DFT results

Ga2InAsSb2(11-20) surface in P3m1, #156, 6.5 Å film by GGA-PBEsol => mean distance to the nearest neighbour 2.579 Å, distance between the film's outermost nuclei 4.870 Å, shortest distance between two atoms 2.432 Å
fcc Co(111) surface, 10.0 Å film by GGA-PBEsol => mean distance to the nearest neighbour 2.413 Å, distance between the film's outermost nuclei 7.934 Å, shortest distance between two atoms 2.405 Å
Sn2NiPd(100) surface in Pmn21, #31, 7.7 Å film by GGA-PBEsol => mean distance to the nearest neighbour 2.555 Å, distance between the film's outermost nuclei 5.938 Å, shortest distance between two atoms 2.491 Å
CoCuAl, (100) film, about 7 Å thick, with Ti for the outermost Al by GGA-PBE => mean distance to the nearest neighbour 2.423 Å, height between the outermost atoms 5.912 Å, distance from a replaced site to the nearest atom of the rest of the film 2.304 Å
GeSb2STe3 in R3m, #160, ultrathin sheet, 2 layers by rev-vdW-DF2 => mean distance to the nearest neighbour 2.892 Å, height between the outermost atoms 24.07 Å, mean spacing of the layers 13.49 Å
HfGeO4 in I41/a, #88 by GGA-PBEsol (remark: doubtful) => mean distance to the nearest neighbour 1.836 Å
GaAlP2 in P3m1, (11-20) surface, 9.6 Å film by GGA-PBEsol => mean distance to the nearest neighbour 2.331 Å, distance between the film's outermost nuclei 8.057 Å, shortest distance between two atoms 2.290 Å
Al4La(100) surface in I4/mmm, #139, 8.7 Å film by GGA-PBE => mean distance to the nearest neighbour 2.778 Å, distance between the film's outermost nuclei 6.880 Å, shortest distance between two atoms 2.582 Å
In3Ni2(0001) surface in P-3m1, #164, 5.2 Å film by LDA => mean distance to the nearest neighbour 2.625 Å, distance between the film's outermost nuclei 3.641 Å, shortest distance between two atoms 2.616 Å
CsYHgSe3 in Cmcm, (110) surface, 4.1 Å film by r²SCAN => mean distance to the nearest neighbour 2.755 Å, distance between the film's outermost nuclei 3.230 Å, shortest distance between two atoms 2.468 Å
hcp Cu in P63/mmc, (0001) surface, 14.9 Å film by GGA-PBE => mean distance to the nearest neighbour 2.565 Å, distance between the film's outermost nuclei 12.67 Å, shortest distance between two atoms 2.565 Å
AgAl in P-6m2, (11-20) surface, 7.4 Å film by GGA-PBE => mean distance to the nearest neighbour 2.708 Å, distance between the film's outermost nuclei 5.790 Å, shortest distance between two atoms 2.677 Å
ZnTe, (10-10)-oriented film, about 7 Å thick, with Se for the outermost Te by GGA-PBEsol => mean distance to the nearest neighbour 2.439 Å, height between the outermost atoms 4.773 Å, distance from a replaced site to the nearest atom of the rest of the film 2.340 Å
Tl3Br2I(11-20) surface in P-6m2, #187, 4.5 Å film by GGA-PBEsol => mean distance to the nearest neighbour 3.083 Å, distance between the film's outermost nuclei 2.241 Å, shortest distance between two atoms 3.031 Å
ordered GaSe0.875S0.125 in Cm, #8, ultrathin sheet, 2 layers by PBE+D3(BJ) => mean distance to the nearest neighbour 2.446 Å, height between the outermost atoms 12.80 Å, mean spacing of the layers 7.936 Å
AlYO3(100) surface in Pnma, #62, 8.0 Å film by GGA-PBEsol => mean distance to the nearest neighbour 1.935 Å, distance between the film's outermost nuclei 7.132 Å, shortest distance between two atoms 1.819 Å
wurtzite ZnO(10-10) surface in P63mc, #186, 8.5 Å film by GGA-PBE => mean distance to the nearest neighbour 1.929 Å, distance between the film's outermost nuclei 6.646 Å, shortest distance between two atoms 1.871 Å
PbCsBr3(100) surface in I4/mcm, #140, 8.3 Å film by GGA-PBE => mean distance to the nearest neighbour 3.050 Å, distance between the film's outermost nuclei 7.098 Å, shortest distance between two atoms 2.802 Å
AuCoSi2(100) surface in Pmn21, #31, 7.0 Å film by GGA-PBE => mean distance to the nearest neighbour 2.293 Å, distance between the film's outermost nuclei 5.830 Å, shortest distance between two atoms 2.185 Å
BiKS2(11-20) surface in R-3m, #166, 10.2 Å film by r²SCAN => mean distance to the nearest neighbour 2.812 Å, distance between the film's outermost nuclei 8.720 Å, shortest distance between two atoms 2.615 Å
ordered CdS0.5Se0.5(110) surface in P4/mmm, #123, 5.5 Å film by GGA-PBEsol => mean distance to the nearest neighbour 2.650 Å, distance between the film's outermost nuclei 3.245 Å, shortest distance between two atoms 2.568 Å
NbTiO4(100) surface in I-4m2, #119, 5.9 Å film by r²SCAN => mean distance to the nearest neighbour 1.902 Å, distance between the film's outermost nuclei 4.536 Å, shortest distance between two atoms 1.802 Å
Ga2Ge2O7 in C2/c, (001) surface, 13.9 Å film by GGA-PBE => mean distance to the nearest neighbour 1.779 Å, distance between the film's outermost nuclei 12.51 Å, shortest distance between two atoms 1.730 Å
CoSbS(001) surface in P213, #198, 5.8 Å film by GGA-PBE => mean distance to the nearest neighbour 2.284 Å, distance between the film's outermost nuclei 4.024 Å, shortest distance between two atoms 2.167 Å
Mg5ZnO6 in Cmmm, (010) surface, 12.7 Å film by r²SCAN => mean distance to the nearest neighbour 2.092 Å, distance between the film's outermost nuclei 10.69 Å, shortest distance between two atoms 2.081 Å
WHfC, (11-20)-oriented film, about 8 Å thick, with Zr for the outermost Hf by GGA-PBE => mean distance to the nearest neighbour 2.116 Å, height between the outermost atoms 6.464 Å, distance from a replaced site to the nearest atom of the rest of the film 2.202 Å
NiCoMo2(110) surface in Pmmm, #47, 4.3 Å film by GGA-PBE => mean distance to the nearest neighbour 2.480 Å, distance between the film's outermost nuclei 2.684 Å, shortest distance between two atoms 2.460 Å
Sn(001) surface in Fm-3m, #225, 9.5 Å film by r²SCAN => mean distance to the nearest neighbour 3.234 Å, distance between the film's outermost nuclei 6.898 Å, shortest distance between two atoms 3.234 Å
ZrTiGeSi3 in C2, (100) surface, 8.6 Å film by LDA => mean distance to the nearest neighbour 2.516 Å, distance between the film's outermost nuclei 6.706 Å, shortest distance between two atoms 2.401 Å
NiAs-type TiS(10-10) surface, 11.0 Å film by LDA => mean distance to the nearest neighbour 2.378 Å, distance between the film's outermost nuclei 10.19 Å, shortest distance between two atoms 2.307 Å
TiNbSi4 in Amm2, (010) surface, 7.0 Å film by GGA-PBEsol => mean distance to the nearest neighbour 2.469 Å, distance between the film's outermost nuclei 5.744 Å, shortest distance between two atoms 2.372 Å
rock-salt SnSb(110) surface in Fm-3m, #225, 17.2 Å film by GGA-PBEsol => mean distance to the nearest neighbour 2.954 Å, distance between the film's outermost nuclei 15.26 Å, shortest distance between two atoms 2.925 Å